amorphous indium gallium zinc oxide with an atomic ratio of In:Ga:Zn = 2:3:1, O atom (bonded to 1 In, 1 Ga and 1 Zn at 1.84 to 2.07 Å), pristine structure from quench run 7 by r²SCAN with semicore states (remark: such values missed their lab check; a learned potential made the glass) => ¹⁷O quadrupole coupling C_Q (eQV_zz/h) 5.49 MHz
the reaction Al(CH3)2* + ZrBr4* → Al(CH3)2Br* + ZrBr3* on Al-terminated D023-ZrAl3(110) by r²SCAN+rVV10//rev-vdW-DF2 (remark: this method puts whole depositions too far uphill) => ΔE of reaction with adsorbates at infinite separation 0.42 eV
CaMgSi2O6 glass, one Ar atom, lowest-energy site in one cell, centered 2.65 Å from the nearest atom of the pristine glass, shortest contact Ar–Ca 2.78 Å by PBE0-D3(BJ) on r²SCAN+rVV10 geometries (remark: not checked against measurements; a learned potential made the glass) => solution energy (relative to the free gas, negative if bound) 0.76 eV
amorphous oxide of Ga and Zn in the atomic ratio 1:1, O vacancy holding one H (charge 0; as H on metal; the missing O was bonded to 1 Ga and 2 Zn; nearest metals Zn at 1.6 Å, Ga at 1.9 Å, Zn at 1.9 Å, Ga at 3.3 Å and Ga at 3.4 Å) by hybrid DFT (HSE06) (remark: not checked against measurements; a learned potential made the glass) => E(q) − [E(q+1) + E(q−1)]/2 (positive means charge state q is never stable) 0.65 eV
H-terminated Ge(111) (one H per surface Ge atom), band of the Ge-H stretch of GeH bonded to three Ge (5 modes per cell) at the reacting site before the step Ge-H* + Hf(NMe2)4 → Ge-Hf(NMe2)3* + HNMe2, computational cell 1.2 nm² in area by DFT (PBEsol) (remark: not checked against measurements) => per-cell infrared absorption intensity for light polarized normal to the surface 110 km/mol
MgO (Fm-3m, No. 225), Sb_Mg, net charge +1 e by r²SCAN + T-matrix (remark: not checked against measurements; the defect's scattering is probably a little low; a charged defect's resonance can depend on the cell's size) => ν_res, lowest resonant scattering frequency of phonons, sharp or broad, from phase shifts 4.3 THz
the reaction cyclo[CH2CH2CH2CH2CH2CH2CH2CH2]* → cyclo[CH2CH2CH2CH2CH2CH2CH2CH]* + H* on Rh(100) by r²SCAN+rVV10//rev-vdW-DF2 (remark: the same calculation in rev-vdW-DF2 missed its lab check) => activation energy from the adsorbed reactant 0.45 eV, apparent activation barrier, referenced to the gas-phase reactant -0.71 eV
beta-Ga2O3 (C2/m), Be on Ga's site next to Si on Ga's site, charge 0, on the Ga site with 4 O at 1.84 to 1.87 Å by DFT (r2SCAN) => net atomic charge from Bader analysis for one Ga atom 4.5 Å from the center of the defect 1.92 e